As1 Ir1 La1 (space group I4$_1$md, tetragonal) by DFT (r2SCAN) -> elastic constant C$_{11}$ 160 GPa, elastic constant C$_{12}$ 87.8 GPa, elastic constant C$_{13}$ 111 GPa, elastic constant C$_{33}$ 205 GPa, elastic constant C$_{44}$ 31.8 GPa, elastic constant C$_{66}$ 44.3 GPa